Calculated properties

PET-OMat-S (machine-learned potential) predicts that AsBiCeLi₃ (space group C2/m, no. 12) has a formation enthalpy of -0.78 eV/atom.
r²SCAN predicts that Ni₃Rh₂ (space group R-3m, no. 166) (remark: doubtful) has a formation enthalpy of 0.04 eV/atom.
GGA-PBEsol gives BeNaP (space group P4/nmm, no. 129) a formation enthalpy of -0.47 eV/atom.
PET-MAD-S 1.6 (machine-learned potential) gives Nb3AsS6 (space group P21/m) a formation enthalpy of -0.89 eV/atom.
HSE06 predicts that Al₂CoTi (space group R-3m, no. 166) (remark: doubtful: it includes the strain energy of another functional's geometry) has a formation enthalpy of -0.23 eV/atom.
OFR2 gives AuIn (space group Cmcm) (remark: doubtful: it includes the strain energy of another functional's geometry) a formation enthalpy of -0.27 eV/atom. In the lab, AuIn (phase not stated) shows a formation enthalpy of -10.8 kcal/mol (298.15 K).
BEEF-vdW predicts that Hg6ZnCdTe8 (space group P1) has a formation enthalpy of -0.14 eV/atom.
r²SCAN gives AgAu₄In₄Pd₃ (space group P3m1, no. 156) a formation enthalpy of -0.27 eV/atom.